Cl4SeTe3Zr2 in Cm, [100], [010] shear strain component = +1.5%; r²SCAN (remark: without LO-TO splitting); top zone-centre optical mode: 280 1/cm